Computed values

Task: estimate the r2SCAN result for La3CuO(010) (space group Cmcm).
Answer: electron work function 2.81 eV

Task: estimate the PBEsol result for Pt4Ge2SiB(100) (space group P2_1).
Answer: electron work function 4.79 eV

Q: What does r2SCAN give for Sc2VRe3(10-17) (space group R-3m)?
A: The electron work function is 3.61 eV.

Q: What does r2SCAN give for Fe3Al2Si4(010) (space group Cmcm) (non-spin-polarized)?
A: The electron work function is 3.90 eV.

Task: estimate the r2SCAN result for Cd2Al2C(01-15) (space group R-3m).
Answer: electron work function 3.98 eV

Q: What does r2SCAN give for Y2Ni2O7(211) (space group Fd-3m) (non-spin-polarized)?
A: The electron work function is 5.16 eV.

Task: estimate the r2SCAN result for Tl2Rh5O10(010) (space group P2_1/m).
Answer: electron work function 4.38 eV

Q: What does r2SCAN give for LaMn2Ni3(041) (space group Cmmm)?
A: The electron work function is 3.47 eV.

Q: What does r2SCAN give for Zr2Fe3Pd(0001) (space group R-3m)?
A: The electron work function is 3.35 eV.

Task: estimate the r2SCAN result for Mo3N2(10-11) (space group R-3m).
Answer: electron work function 4.50 eV

Q: What does r²SCAN+rVV10 give for Tc3As7(211) (space group Im-3m)?
A: The electron work function is 4.84 eV.

Task: estimate the r2SCAN result for MgTi6Ru7(8-3-52) (space group R-3).
Answer: electron work function 3.85 eV